## RbSn3, (0001) film, thickness ≈ 8 Å
DFT-PBE results
work function: 2.15 eV

## InTe (indium monotelluride), (110) film, thickness ≈ 13 Å
DFT (LDA) results
density of states within about 0.2 eV of the Fermi level: 0.495 states/eV per atom

## SnGeSi4 [Imm2], (010) surface, 6.0 Å film, hydrogen-capped
DFT-PBEsol results
ionization potential: 4.56 eV

## ZrS2 [Pca21], (100) surface, 6.4 Å film
DFT (LDA) results
electron affinity: 3.51 eV